Simulation summary

| Formula | Symmetry | System | Method | Remark | Result |
|---|---|---|---|---|---|
| Ni6Pd2N(111) surface | Fm-3m, #225 | 8.4 Å thick | r²SCAN | - | electronic DOS in a window of about ±0.2 eV centered on the Fermi energy 1.293 states/eV per atom |
| Al3In5P7As | R3m, #160 | Sn-for-P substitution (site 6 of 7), 1/28 substitution | PBEsol | doubtful: the moment doesn't fit the electron count, so bands are partly filled on this k-mesh | theoretical occupied-unoccupied gap 0.000 eV |
| VP4(001) surface | C2/c, #15 | 5.4 Å thick | PET-MAD-S 1.6 (machine-learned potential) | - | surface energy per unit area 0.9 J/m² |
| 24R-SiC | - | Cl-for-C substitution (site 3 of 8), 3.12% Cl doping | HSE06 | - | theoretical occupied-unoccupied gap 0.000 eV |
| Al2Ga2Eu(100) surface | I4/mmm, #139 | 8.4 Å thick | r²SCAN | - | magnetization M 1.5 Bohr magnetons per atom |
| Rh2O3(II)-type Fe2O3(100) surface | - | 3.4 Å thick | r²SCAN | - | electronic DOS in a window of about ±0.2 eV centered on the Fermi energy 0.413 states/eV per atom; spin polarisation near the Fermi level 18.40 %; highest spin magnetic moment among all atomic sites 3.542 Bohr magnetons |
| AuPdSrSi2 | I-4m2, #119 | Ge-for-Si substitution, 1/10 substitution | HSE06 | - | electronic DOS in a window of about ±0.4 eV centered on the Fermi energy 0.348 states/eV per atom |
| Sn5Cu6Au | P-6m2, #187 | neutral Sn interstitial, 36-atom supercell, elemental reference states | r²SCAN | - | E_f 0.1 eV |
| GaIn5N6 | Cm, #8 | - | HISS | - | theoretical largest gap near E_F 1.590 eV; theoretical occupied-unoccupied gap 1.590 eV |
| FeTi4(100) surface | I4/m, #87 | 10.6 Å thick | LDA | doubtful: it includes the strain energy of another functional's geometry | surface energy per unit area 2.5 J/m² |
| Li4NaNBr2 | R-3m, #166 | - | MACE-MPA-0 (machine-learned potential) | - | compression modulus 36 GPa |
| β-FeSi2 | - | S-for-Si substitution (site 2 of 2), 1/16 substitution | TASK | - | highest spin magnetic moment among all atomic sites 0.693 Bohr magnetons |
| Y5Ru4Ni | P4/mmm | (101) surface, 6.6 Å film | r²SCAN | - | average nearest-neighbour interatomic distance 2.658 Å; film thickness (nucleus to nucleus) 5.588 Å; separation of the closest pair of atoms 2.296 Å |
| rock-salt ZrN | Fm-3m | Ru substituting for Zr, 6.25% Ru | mBEEF | - | electronic DOS in a window of about ±0.4 eV centered on the Fermi energy 0.337 states/eV per atom |
| PbSnGa2Pt2Ba2Ge2 | C2, #5 | - | TM | - | electronic DOS in a window of about ±0.4 eV centered on the Fermi energy 0.381 states/eV per atom |
| Ga2Ni2YMg(10-10) surface | P-3m1, #164 | 10.8 Å thick | r²SCAN | - | theoretical energy gap 0.0 eV |
| AuPt2Fe(11-20) surface | R-3m, #166 | 5.5 Å thick | r²SCAN | - | surface energy per unit area 1.8 J/m² |
| Al2Co4NbTi | P-4m2, #115 | neutral Nb vacancy, periodic cell with 32 atoms | LDA | - | electronic DOS in a window of about ±0.4 eV centered on the Fermi energy 0.781 states/eV per atom |
| Sn3Pd2PtY3(10-10) surface | P-62m, #189 | 6.4 Å thick | r²SCAN | - | surface energy per unit area 1.3 J/m² |
| AgLa2Si(010) surface | P21/m, #11 | 6.6 Å thick | r2SCAN+rVV10 | - | electronic DOS in a window of about ±0.2 eV centered on the Fermi energy 1.020 states/eV per atom |
| Pb2AcNaS4(100) surface | I4/mmm, #139 | 8.9 Å thick | HSEsol | - | theoretical energy gap 1.7 eV |
| Sr3Ti2SnO9 | P-3m1 | Hf substituting for Ti, 1 in 4 | r²SCAN | - | length of lattice vector a 5.645 Å; lattice parameter c 6.925 Å; average bond length at the dopant site (6 nearest neighbors) 2.045 Å; relative change in mean atomic volume 2.686 % |
| AlInScN3 | P3m1, #156 | neutral N vacancy (next to 3 In and 1 Sc), 48-atom supercell, elemental reference states | r²SCAN | - | E_f 2.0 eV |
| Au2SnBi | P-6m2 | (11-20) surface, 4.5 Å film | r²SCAN | - | theoretical energy gap 0.0 eV |